Computed values

With TASK on r2SCAN+rVV10 geometries, we obtain for a shorted capacitor of tetragonal (P4mm) PbTiO3 (001) between Al(001) electrodes (17 cation planes thick, ending in PbO, fcc Al strained to fit the film, abrupt single-domain model) (remark: the same calculation in HSE06 missed its lab check; sensitive to the k-mesh; a band edge is near the Fermi level in r2SCAN+rVV10, so carriers may spill into the film) a Schottky barrier for electrons ΦBn (P away from the contact) of 0.70 eV, a Φn (P pointing toward the interface) of 0.21 eV, a p-type Schottky barrier with polarisation pointing away from the interface of 1.85 eV and a p-type Schottky barrier with polarisation pointing towards the interface of 2.33 eV.
Calculations on a shorted capacitor of wurtzite Al0.67Sc0.33N (0001) between Ti-ended TiN(111) electrodes (8 cation planes thick, ordered alloy with zigzag chains of the rarer cation, rock-salt TiN strained to fit the film, single domain, with 1/3 N added for each outermost cation at its top interface, polarized away from the top interface) with r2SCAN+rVV10 (remark: the same calculation in HSE06 missed its lab check; the electrode is strained by up to 5.6%; an interface reacted; carriers spilled into the film in r2SCAN+rVV10, so barriers and fields reflect a pinned band edge, not the interface) yield a Schottky barrier for electrons ΦBn (P away from the contact) of -0.37 eV, a Φn (P pointing toward the interface) of 1.81 eV, a p-type Schottky barrier with polarisation pointing away from the interface of 3.83 eV and a p-type Schottky barrier with polarisation pointing towards the interface of 1.65 eV.
Calculations on a shorted MIM capacitor with a wurtzite Al0.67Sc0.33N(0001) dielectric and Al(111) electrodes (8 cation planes thick, ordered alloy with zigzag chains of the rarer cation, fcc Al strained to fit the film, abrupt single-domain model, with 1/3 N added for each outermost cation at its top interface, polarized toward the top interface) with PBEsol on r2SCAN+rVV10 geometries (remark: the same calculation in HSE06 missed its lab check; an electrode reconstructed) yield a Schottky barrier for electrons ΦBn (P away from the contact) of 0.64 eV, a Φn (P pointing toward the interface) of 0.63 eV, a p-type Schottky barrier with polarisation pointing away from the interface of 2.18 eV and a p-type Schottky barrier with polarisation pointing towards the interface of 2.19 eV.
With RPBE on r2SCAN+rVV10 geometries, we obtain for a shorted capacitor of tetragonal (P4mm) BaTiO3 (001) between Cr(001) electrodes (16 cation planes thick, ending in TiO2 below and BaO above, bcc Cr strained to fit the film, single domain, polarized away from the top interface, reached by spontaneous reversal from the opposite polarity) (remark: the same calculation in HSE06 missed its lab check; carriers spilled into the film in r2SCAN+rVV10, so barriers and fields reflect a pinned band edge, not the interface) a Schottky barrier for electrons ΦBn (P away from the contact) of -0.50 eV, a Φn (P pointing toward the interface) of 0.02 eV, a p-type Schottky barrier with polarisation pointing away from the interface of 2.41 eV and a p-type Schottky barrier with polarisation pointing towards the interface of 1.90 eV.
Calculations on a shorted metal-ferroelectric-metal structure of Pca2_1 ZrO2(001) with N-terminated WN(0001) as top and bottom electrodes (tFE = 8 cation layers, WN (NiAs type) strained to the FE, abrupt interfaces, single domain, P referenced to Fm-3m fluorite) with TASK on r2SCAN+rVV10 geometries (remark: the same calculation in HSE06 missed its lab check; the electrode is strained by up to 6.8%; an electrode reconstructed) yield a Schottky barrier for electrons ΦBn (P away from the contact) of 1.67 eV, a Φn (P pointing toward the interface) of 3.48 eV, a p-type Schottky barrier with polarisation pointing away from the interface of 3.48 eV and a p-type Schottky barrier with polarisation pointing towards the interface of 1.67 eV.
Calculations on a capacitor at V = 0 (film: wurtzite AlN (0001), both electrodes: TaC (111) with C termination) (sharp-interface monodomain model, 8 cation planes, TaC (NaCl prototype, Fm-3m) strained to the film's in-plane cell) with LDA on r2SCAN+rVV10 geometries (remark: the same calculation in HSE06 missed its lab check) yield a Schottky barrier for electrons ΦBn (P away from the contact) of 1.36 eV, a Φn (P pointing toward the interface) of 2.92 eV, a p-type Schottky barrier with polarisation pointing away from the interface of 3.00 eV and a p-type Schottky barrier with polarisation pointing towards the interface of 1.45 eV.
With PBEsol on r2SCAN+rVV10 geometries, we obtain for a shorted capacitor of polar (Pca21) Hf0.5Zr0.5O2 (001) between Si-ended CoSi2(001) electrodes (12 cation planes thick, ordered alloy, fluorite-type CoSi2 strained to fit the film, abrupt single-domain model, polarization counted from cubic fluorite) (remark: the same calculation in HSE06 missed its lab check; the electrode is strained by up to 5.1%) a Schottky barrier for electrons ΦBn (P away from the contact) of 1.28 eV, a Φn (P pointing toward the interface) of 1.28 eV, a p-type Schottky barrier with polarisation pointing away from the interface of 2.73 eV and a p-type Schottky barrier with polarisation pointing towards the interface of 2.74 eV.
With PBEsol on r2SCAN+rVV10 geometries, we obtain for a shorted KNbO3-based FeCAP (P4mm phase, (001) orientation) with Pd(001) electrodes (17 cation planes thick, ending in KO, fcc Pd strained to fit the film, abrupt single-domain model) (remark: the same calculation in HSE06 missed its lab check) a Schottky barrier for electrons ΦBn (P away from the contact) of 1.24 eV, a Φn (P pointing toward the interface) of 0.57 eV, a p-type Schottky barrier with polarisation pointing away from the interface of 0.31 eV and a p-type Schottky barrier with polarisation pointing towards the interface of 0.97 eV.